PBEsol gives Ti4C3 (space group R3m) (+1% uniaxial strain along [0001]) a mean transverse normal strain of -0.146 %. LDA gives Zn₃S₂Se (space group Cc) a lattice parameter a of 6.581 Å, a unit-cell parameter b of 11.40 Å, a c-axis lattice parameter of 6.578 Å, a theoretical density of 4.841 g/cc, a ⟨dNN⟩ of 2.305 Å and a conventional-cell β of 109.4 degrees. PBE+D3 predicts that BC2N (space group Pmm2) has a V/N of 5.9 Å^3/atom. HSEsol gives Ba₄KSb₃O (space group I4/mcm) a calculated electronic band gap of 1.61 eV. PBE gives In₃AuNi₂ (space group Cccm) (under an applied pressure of 7.5 GPa) a mean density of states in a window of roughly ±0.4 eV centred on EF of 0.418 states/eV per atom. PBEsol gives VNbN₂ (space group P3m1) (remark: doubtful: the average over energy may be far from the value at the Fermi level itself, and can even change the other way) a mean density of states in a window of roughly ±0.2 eV centred on EF of 0.566 states/eV per atom. LDA predicts that WSe₃ (space group P6/mmm) has a mean density of states in a window of roughly ±0.4 eV centred on EF of 0.751 states/eV per atom. PBEsol gives SnHfO₄ (space group Cmmm) (+3% biaxial strain in (001), no Poisson relaxation) a min. optical phonon freq. at Γ (imag. as negative) of 118.1 1/cm, an average electronic part of the relative permittivity of 4.653 and a long-wavelength refractive index n∞ averaged over polarisation directions of 2.157. PBEsol gives BSc2N3 (space group P3m1) a direction-averaged hole mass mh (harmonic mean) of 2.248 m₀. MACE-MPA-0 (machine-learned potential) gives Sn₂GeSi₃N₈ (space group Pm) ((001) biaxial strain, ε = -1%) an energy relative to the unstrained structure of 1.737 meV atom⁻¹ and an average in-plane stress (σxx + σyy)/2 (tensile > 0) of -2.156 GPa. LAK predicts that TiSnSr₂O₆ (space group Pmm2) (in the Ba₂SnTiO₆ lattice) has a calculated electronic band gap of 2.76 eV. WC gives ordered Cd₀.₇₅Zn₀.₂₅Te (space group Cmmm) (remark: doubtful: it includes the strain energy of another functional's geometry) a ΔHf of -0.20 eV/atom.